Crystal	Space group	Method	Result
monoclinic Hg$_3$MnTe$_2$Cl$_4$	C2/m	r2SCAN+rVV10	net magnetic moment μ 0.00 Bohr magnetons per atom
tetragonal Mn$_3$P$_2$	P4$_2$/nmc	DFT (r2SCAN)	E$_{form}$ -0.52 eV atom⁻¹
tetragonal ThGeTe	P4/nmm	r2SCAN+rVV10	E$_{form}$ -1.11 eV atom⁻¹
monoclinic CsAgCuF$_5$	C2/c	DFT (r2SCAN)	largest atomic magnetic moment 1.02 Bohr magnetons; magnetic polarization J 0.00 T; abs(P(E$_F$)) 0.0 %
hexagonal YRhP	P6$_3$/mmc	DFT (r2SCAN)	net magnetic moment μ 0.00 Bohr magnetons per atom
tetragonal Fe$_2$(AsO$_4$)Cl	I4$_1$/a	r2SCAN+U	density 4.12 g/cm3; energy relative to competing phases 95 meV atom⁻¹
monoclinic Mg$_2$PtCuIn$_2$	C2	DFT-PBE	E$_{form}$ -0.35 eV atom⁻¹
double perovskite NaBa$_2$IO$_6$	-	r2SCAN+rVV10	density 6.04 g/cm3; energy relative to competing phases -87 meV atom⁻¹; cohesive energy of the solid 4.50 eV atom⁻¹